formula  symmetry  system  method  remark  result
Zr₂S₃Se  P3̄m1  -  MACE-MPA-0+D3(BJ) (machine-learned potential)  -  lowest optical phonon at the zone centre (negative if imaginary) 15.88 cm⁻¹
CoGeTe₂  C2/m  -  DFT (LDA)  -  mean distance from the Co site to its 6 nearest neighbours 2.554 Å
Ge₂BiSb₃Te₈  Cm  -  RPBE  doubtful: it includes the strain energy of another functional's geometry  energy of formation 0.0 eV/atom
Pb₂ZrHfO₆  P4/mmm  -  SevenNet-0 (machine-learned potential)  -  volume 15 Å³/atom
NbWMo2Si8  I-4m2  -  SCAN  -  density of states within about 0.4 eV of the Fermi level 0.229 states/eV per atom
Hf₂W  Cmmm  -  DFT-PBEsol  -  lattice constant a 3.305 Å; lattice constant b 14.43 Å; lattice constant c 4.803 Å; density 15.69 g/cm³; mean distance to the nearest neighbour 2.812 Å
SiWO₅  Pm  -  DFT-PBEsol  doubtful  hole mass (harmonic mean over directions) 3.436 m_e
Cu₂AsBr  P3m1  uniaxial strain ∥ [112̄0]: +1.5%  DFT-PBEsol  -  lattice constant a 3.538 Å; lattice constant c 7.245 Å; density 5.886 g/cm³; mean distance to the nearest neighbour 2.327 Å; shortest distance from Cu to its first shell of neighbours 2.250 Å; longest distance from Cu to its first shell of neighbours 2.475 Å
CsAgF₃  I4/mcm  under biaxial strain of +2.4% in the (001) plane  DFT-r2SCAN  -  density of states within about 0.2 eV of the Fermi level 0.219 states/eV per atom; energy relative to the unstrained cell 2.138 meV/atom; mean in-plane stress, positive in tension 1.144 GPa
CdHgI₄  P4̄m2  -  PBE+D3(BJ)  -  energy of formation -0.7 eV/atom
MgCdPb2O4  Pm  -  DFT-PBE  -  energy of formation -1.4 eV/atom
VWO5  Pmn21  -  DFT-r2SCAN  -  net moment 0.1 μB/atom
CaHoPd₂  Fm3̄m  under biaxial strain of +3% in the (001) plane  DFT-PBE  not the ground state; doubtful  density of states at the Fermi level 7.948 states/eV per atom
MoOS  P4/nmm  -  PBE+D3(BJ)  -  density of states within about 0.2 eV of the Fermi level 0.569 states/eV per atom
cubic perovskite lead zirconium oxide  -  optimization started from an orthorhombic Pmmm cell  DFT-PBE  -  energy relative to the Pm-3m structure 0.00 meV/atom
Si₃P₄  I4̄3d  -  revPBE+D3(BJ)  doubtful: it includes the strain energy of another functional's geometry  energy of formation 0.0 eV/atom